r²SCAN+rVV10 predicts that cubic rubidium hexafluorotitanate (Fm3̄m) has a total magnetic moment per atom of 0.00 Bohr magnetons per atom.
r²SCAN gives tetragonal V₄NiP (I422) a total magnetic moment per atom of 0.00 Bohr magnetons per atom.
GGA-PBE gives cubic calcium silicofluoride (Fm3̄m) a total magnetic moment per atom of 0.00 Bohr magnetons per atom.
r²SCAN+rVV10 predicts that Sb2AsBr2 (C2/m) has a total magnetic moment per atom of 0.00 Bohr magnetons per atom.
r²SCAN+U predicts that orthorhombic Ra₂NdFeO₅ (Ima2) (remark: 4f moments left out) has a total magnetic moment per atom of 0.00 Bohr magnetons per atom.
r²SCAN predicts that triclinic Ca₂Ru(CN)₄ (P1̄) (remark: the magnetic order is undecided) has a total magnetic moment per atom of 0.01 Bohr magnetons per atom.
optB86b-vdW predicts that trigonal Ca₂PdBr₂ (P3̄m1) has a total magnetic moment per atom of 0.00 Bohr magnetons per atom.
r²SCAN+rVV10 predicts that trigonal LiLuTe₂ (P3̄m1) has a total magnetic moment per atom of 0.00 Bohr magnetons per atom.